* melt-quenched amorphous Hf₀.₆Sr₀.₃₅Sc₀.₀₅O₁.₆₂₅: r²SCAN with HSE06's shift (remark: a learned potential made the glass) theoretical Tauc band gap 5.42 eV, refractive index (633 nm) 1.952
* melt-quenched amorphous Ge₀.₂₉Si₀.₁₂S₀.₅₉: r²SCAN with HSE06's shift (remark: a learned potential made the glass; this method failed a lab check: Tauc gap, between like materials) theoretical Tauc band gap 1.81 eV
* melt-quenched amorphous Ge₀.₂₇As₀.₁₂Te₀.₆₁: r²SCAN with HSE06's shift (remark: a learned potential made the glass; this method failed a lab check: Tauc gap, between like materials) theoretical Tauc band gap 0.593 eV
* melt-quenched amorphous Sn₀.₄₄Si₀.₂₉In₀.₂₇O₁.₈₆₅: r²SCAN with HSE06's shift (remark: a learned potential made the glass) theoretical Tauc band gap 2.99 eV, refractive index (633 nm) 1.896
* melt-quenched amorphous Hf₀.₈Y₀.₁₁Ti₀.₀₉O₁.₉₄: r²SCAN with HSE06's shift (remark: a learned potential made the glass) theoretical Tauc band gap 4.51 eV, refractive index (633 nm) 2.100
* melt-quenched amorphous Si₀.₇₁Al₀.₂₉O₁.₈₅₅: r²SCAN with HSE06's shift (remark: a learned potential made the glass) theoretical Tauc band gap 6.76 eV, refractive index (633 nm) 1.508
* amorphous Sb17Ag6Se57Te20: r²SCAN with HSE06's shift (remark: a learned potential made the glass; this method failed a lab check: Tauc gap, between like materials) theoretical Tauc band gap 0.753 eV
* melt-quenched amorphous Al₀.₄₃Si₀.₃₄B₀.₂₃O₁.₆₇: r²SCAN with HSE06's shift (remark: a learned potential made the glass) theoretical Tauc band gap 6.60 eV, refractive index (633 nm) 1.530
* amorphous Si50B25Na25 oxide: r²SCAN with HSE06's shift (remark: a learned potential made the glass) theoretical Tauc band gap 6.56 eV, refractive index (633 nm) 1.469
* amorphous Ge₃₈As₂₉Se₃₃: r²SCAN with HSE06's shift (remark: a learned potential made the glass; this method failed a lab check: Tauc gap, between like materials) theoretical Tauc band gap 0.803 eV
* melt-quenched amorphous aluminum silicon oxynitride (Si/(Al+Si) = 0.24, N/(N+O) = 0.49): r²SCAN with HSE06's shift (remark: a learned potential made the glass) theoretical Tauc band gap 4.57 eV, refractive index (633 nm) 1.872
* melt-quenched amorphous Ta₀.₅₄Ti₀.₃₆Bi₀.₁O₂.₂₂: r²SCAN with HSE06's shift (remark: a learned potential made the glass) theoretical Tauc band gap 4.20 eV, refractive index (633 nm) 2.265
* amorphous Hf42Ba30Ti20Al8 oxide: r²SCAN with HSE06's shift (remark: a learned potential made the glass) theoretical Tauc band gap 4.69 eV, refractive index (633 nm) 1.956
* amorphous Ge19S63Se18: r²SCAN with HSE06's shift (remark: a learned potential made the glass; this method failed a lab check: Tauc gap, between like materials) theoretical Tauc band gap 2.24 eV
* melt-quenched amorphous Si₀.₆₄Sr₀.₂₉Al₀.₀₇O₁.₆₇₅: r²SCAN with HSE06's shift (remark: a learned potential made the glass) theoretical Tauc band gap 6.47 eV, refractive index (633 nm) 1.575
* melt-quenched amorphous Si₀.₇₁Ti₀.₁₇Na₀.₁₂O₁.₈₂: r²SCAN with HSE06's shift (remark: a learned potential made the glass) theoretical Tauc band gap 4.85 eV, refractive index (633 nm) 1.585
* melt-quenched amorphous Al₀.₆₅Ti₀.₁₉Sr₀.₁₆O₁.₅₁₅: r²SCAN with HSE06's shift (remark: a learned potential made the glass) theoretical Tauc band gap 4.71 eV, refractive index (633 nm) 1.795
* melt-quenched amorphous Si₀.₀₆As₀.₃₅Te₀.₅₉: r²SCAN with HSE06's shift (remark: a learned potential made the glass; this method failed a lab check: Tauc gap, between like materials) theoretical Tauc band gap 0.730 eV
* melt-quenched amorphous Ti₀.₈₁Hf₀.₁₁Bi₀.₀₈O₁.₉₆: r²SCAN with HSE06's shift (remark: a learned potential made the glass) theoretical Tauc band gap 3.94 eV, refractive index (633 nm) 2.408
* melt-quenched amorphous Ge₀.₂₉As₀.₀₅Te₀.₆₆: r²SCAN with HSE06's shift (remark: a learned potential made the glass; this method failed a lab check: Tauc gap, between like materials) theoretical Tauc band gap 0.577 eV
* melt-quenched amorphous Hf₀.₈₄La₀.₁₆O₁.₉₂: r²SCAN with HSE06's shift (remark: a learned potential made the glass) theoretical Tauc band gap 5.47 eV, refractive index (633 nm) 2.082
* melt-quenched amorphous Sn₀.₇₆In₀.₂₄Ox: r²SCAN with HSE06's shift (remark: a learned potential made the glass) theoretical Tauc band gap 2.07 eV, refractive index (633 nm) 2.131
* melt-quenched amorphous lanthanum hafnium aluminum silicon oxynitride (Hf/(La+Hf+Al+Si) = 0.16, Al/(La+Hf+Al+Si) = 0.12, Si/(La+Hf+Al+Si) = 0.08, N/(N+O) = 0.11): r²SCAN with HSE06's shift (remark: a learned potential made the glass) theoretical Tauc band gap 4.17 eV, refractive index (633 nm) 2.062
* melt-quenched amorphous Al₀.₅₄Ta₀.₂₅La₀.₁₄Si₀.₀₇O₁.₇₈₅: r²SCAN with HSE06's shift (remark: a learned potential made the glass) theoretical Tauc band gap 5.26 eV, refractive index (633 nm) 1.824